Calculated properties

formula	symmetry	system	functional	remark	surface energy [J/m²]
TiNbMo4	Cmmm	(100) surface, 8.9 Å film	PBEsol	-	2.86
orthorhombic MgS2SeZn2 (100) surface	Imm2	3.9 Å thick film	rev-vdW-DF2	doubtful: it includes the strain energy of another functional's geometry	0.48
orthorhombic tungsten phosphide (010) surface	-	8.1 Å thick film	rMS-RPBEl	doubtful: it includes the strain energy of another functional's geometry	2.13
hexagonal CuRu (11-20) surface	P-6m2	5.2 Å thick film	MACE-MPA-0 (machine-learned potential)	-	1.96
monoclinic AgAlCdTe3 (010) surface	Cm	4.4 Å thick film	r²SCAN+D4	-	0.32
orthorhombic MoN3Y (100) surface	Ama2	7.4 Å thick film	r²SCAN	-	1.30
hexagonal Fe2Ge (10-10) surface	P-62m	17.1 Å thick film	PET-OMat-S (machine-learned potential)	-	1.61
orthorhombic Ca2Cl5Rb (100) surface	Immm	8.4 Å thick film	PBEsol	-	0.23